## α-cristobalite SiO2(101) with an F coverage of 4.9 nm⁻², ligand transfer F* + Al(CH3)3 → CH3* + AlF(CH3)2, which hands CH3 to a top Si atom (originally bonded to 3 O and 1 F), 1.63 nm² slab cell
rev-vdW-DF2//r2SCAN+rVV10 results
remark: r2SCAN+rVV10 missed its lab check on barriers; a higher saddle may lie on the way
forward activation barrier starting from the adsorbed reactant: 0.59 eV
E_TS − E_separated reactants: 0.22 eV
energy barrier of the back reaction from the adsorbed products: 1.53 eV
E_a,overall (largest rise from any state to a later one, incl. desorption): 0.59 eV

## interstitial O in amorphous InGaZnO4 of low density (5.24 g/cm³), at a site where it rests at charge 0 as a peroxide ion, with O bonded to In at 2.15 Å, In at 2.43 Å, and O bonded to In at 2.15 Å, In at 2.23 Å, Fermi level at the conduction band minimum, against ½O2
DD-PBE0 results
remark: a learned potential made the glass; not checked against measurements, and a related check on crystals missed; one site in one model
formation energy in charge state 0: 0.83 eV

## the reaction Ru(acac)* + O* → Ru* + CH3C(O)2CHC(CH3)O* on Ru(10-15), acac: acetylacetonate
optB88-vdW//rev-vdW-DF2 results
remark: this method puts whole depositions too far uphill
energy change of the surface reaction, each species adsorbed on its own: 0.88 eV

## baddeleyite-type HfO2, Ni_Hf center, spin-polarized, total moment 1 μB at charge state -1 and 2 μB at charge state -2
DFT-r2SCAN results
remark: the spin is unsure; such energies were too low in their lab check
vertical emission energy for radiative electron capture at charge state -1: 2.30 eV
vertical optical ionization energy, electron to the conduction band, initial charge state -2: 4.30 eV